Task: estimate the ωB97M-V result for the gas-phase reaction AlH2I → AlH + HI (remark: not checked against measurements).
Answer: ΔH‡ (298 K), one step 259.5 kJ/mol, single-step barrier height in Gibbs free energy at 298 K and 1 bar 256 kJ/mol, single-step barrier height in Gibbs free energy at 500 K and 1 bar 254 kJ/mol, single-step barrier height in Gibbs free energy at 700 K and 1 bar 252 kJ/mol and entropy of activation at 298 K and 1 bar (one step) 12 J/(mol K)

Task: estimate the CCSD(T)//PBE0-D3(BJ) result for the gas-phase reaction FeCp2 + H2O → FeCp(OH) + CpH (remark: not checked against measurements; a large T1 diagnostic; the products need a change of spin; the barrier from the reactants' complex may be much higher).
Answer: enthalpy of activation, ΔH‡, at T = 298 K for a single step, with separated reactants as the zero of enthalpy 254.1 kJ/mol

Task: estimate the CCSD(T)//ωB97M-V result for the gas-phase reaction Mo(O)HF2 → MoOF + HF (remark: not checked against measurements; the products need a change of spin).
Answer: ΔH‡ (298 K), one step 221.8 kJ/mol

Task: estimate the r2SCAN-D4//ωB97X-D3(BJ) result for the addition OsO4(g) + Si2H6(g) → OsO2(SiH3O)2(g) (remark: not checked against measurements).
Answer: ΔH‡ (298 K, singlet path, vs. separated reactants) 59.1 kJ/mol

Task: estimate the ωB97M-V//PBE0-D3(BJ) result for the gas-phase reaction TeH(OtBu) → Te + tBuOH (remark: not checked against measurements; the products need a change of spin).
Answer: ΔH‡ (298 K), one step 162.5 kJ/mol, single-step barrier height in Gibbs free energy at 298 K and 1 bar 164 kJ/mol, single-step barrier height in Gibbs free energy at 500 K and 1 bar 165 kJ/mol and single-step barrier height in Gibbs free energy at 700 K and 1 bar 166 kJ/mol

Q: What does ωB97M-V//ωB97X-D3(BJ) give for the gas-phase ligand-exchange reaction WOCl4 + SiH(CH3)3 → WH(O)Cl3 + SiCl(CH3)3 (remark: not checked against measurements)?
A: The ΔH‡ (298 K, singlet path, vs. separated reactants) is 45.6 kJ/mol.

Q: What does ωB97M-V//ωB97X-D3(BJ) give for the gas-phase reaction Si(OCH3)3(CH2CH2CH3) + cyclo[OSiH2OSiH2] → Si(OCH3)2(CH2CH2CH3)(OSiH2OSiH2OCH3) (second reactant: a molecular model of a siloxane ring of two Si; surface modeled: silica) (remark: not checked against measurements)?
A: The ΔH‡ (298 K, singlet path, vs. separated reactants) is -8.1 kJ/mol.

Task: estimate the rev-vdW-DF2//PBE0-D3(BJ) result for the gas-phase reaction Al(MeCp)Cl2 → AlHCl2 + cyclo[C(CH2)CHCHCHCH] (remark: the same calculation in ωB97M-V missed its lab check on main-group barriers; the saddle lies below the separated products; a bond opens before this saddle, over an unknown barrier).
Answer: enthalpy of activation at 298 K for a single step 174.4 kJ/mol

Q: What does PBE0-D3(BJ)//ωB97X-D3(BJ) (ωB97X-V for some structures) give for the gas-phase reaction MoOCl4 + HOSiH2OSiH2OH → Mo(OSiH2OSiH2OH)(OH)Cl4 (second reactant: a molecular model of a pair of neighbouring silanols; surface modeled: silica) (remark: not checked against measurements; a proton relay through the neighboring OH wasn't searched, and can be far lower)?
A: The ΔH‡ (298 K, singlet path, vs. separated reactants) is 79.3 kJ/mol.

Q: What does ωB97M(2)//PBE0-D3(BJ) give for the gas-phase reaction Ti(C5Me5)(OiPr)3 → Ti(C5Me5)(OH)(OiPr)2 + propene (remark: not checked against measurements)?
A: The ΔH‡ (298 K), one step is 247.3 kJ/mol.

Task: estimate the CCSD(T)//PBE0-D3(BJ) result for the gas-phase reaction TeH(SMe) → Te + MeSH (remark: not checked against measurements; the products need a change of spin).
Answer: ΔH‡ (298 K), one step 121.9 kJ/mol

Task: estimate the r2SCAN-D4//ωB97X-D3(BJ) result for the gas-phase abstraction pathway from RuCl4 + SiH3 to RuCl3 + SiH3Cl (remark: the same calculation in ωB97M-V missed its lab check on activation energies; the saddle lies below the separated products; a ground state's spin is unsure).
Answer: activation enthalpy ΔH‡ at 298 K (quartet pathway, relative to isolated reactants) -208.0 kJ/mol

Task: estimate the r2SCAN-D4//PBE0-D3(BJ) result for the gas-phase reaction BH2(NEt2) → BH2(NHEt) + C2H4 (remark: not checked against measurements).
Answer: ΔH‡ (298 K), one step 336.4 kJ/mol

Q: What does r2SCAN-D4//PBE0-D3(BJ) give for the gas-phase reaction BH2Me → BH + CH4 (remark: not checked against measurements)?
A: The ΔH‡ (298 K), one step is 378.1 kJ/mol.

Q: What does ωB97M-V//PBE0-D3(BJ) give for the gas-phase reaction Zn(OMe)2 + H2O → Zn(OH)(OMe) + MeOH (remark: not checked against measurements; the saddle lies below the separated products; the reactants first form a complex; the barrier from the reactants' complex may be much higher)?
A: The enthalpy of activation, ΔH‡, at T = 298 K for a single step, with separated reactants as the zero of enthalpy is -23.7 kJ/mol, the Gibbs free energy of activation at 298 K and 1 bar (one step, relative to separated reactants) is 21 kJ/mol, the Gibbs free energy of activation at 500 K and 1 bar (one step, relative to separated reactants) is 51 kJ/mol and the Gibbs free energy of activation at 700 K and 1 bar (one step, relative to separated reactants) is 82 kJ/mol.

Task: estimate the rev-vdW-DF2//PBE0-D3(BJ) result for the gas-phase reaction SiH3N(C(CH3)(NCH(CH3)2))(CH(CH3)2) → HiPr-amd + SiH2 (HiPr-amd: N,N'-diisopropylacetamidine) (remark: the same calculation in ωB97M-V missed its lab check on main-group barriers; the saddle lies below the separated products).
Answer: enthalpy of activation at 298 K for a single step 116.1 kJ/mol